Computed values

We ran HISS on an O vacancy with 2 N in place of 2 O beside it near the interface of amorphous HfO2 on monolayer WSe2 (2.0 Å into the amorphous HfO2 from interface 1) (remark: one site in one model; the defect moves or rebonds away from this site; includes a wider rearrangement of the stack; a lower structure may be missing; not checked against measurements) and found that its passivation reaction energy (negative if exothermic) exchanging atoms with N2 molecules and O2 molecules (Fermi level at mid-gap of monolayer WSe2) is 7.78 eV.